DFT results

| compound | system | method | remark | result |
|---|---|---|---|---|
| reaction Ru(C2H5)Cp(CO)2* → Ru(cyclo[CCHCHCHCH])(C2H5)(CO)2* + H* on Ru(0001) precovered with 10.1 H per nm² | surface cell area 1.59 nm² | RPBE//rev-vdW-DF2 | the search may have missed a lower arrangement of the layer | activation barrier from the adsorbed reactant 0.76 eV; energy of the transition state relative to the gas-phase reactant 0.79 eV; energy of the transition state less that on the clean surface, both relative to the gas 0.65 eV |
| BH2OH* fragmentation step giving BH2* + OH* on an Mo(111) slab | - | RPBE//rev-vdW-DF2 | - | activation barrier from the adsorbed reactant 0.27 eV; energy of the transition state relative to the gas-phase reactant -0.89 eV |